| Crystal | Symmetry | Method | n(O 2p) per atom summed over filled states | Barycentre of the filled part of the O 2p band referenced to the Fermi energy [eV] |
|---|---|---|---|---|
| LaNb$_{2}$O$_{6}$ | C2/m, No. 12 | r²SCAN | 4.8 | -5.32 |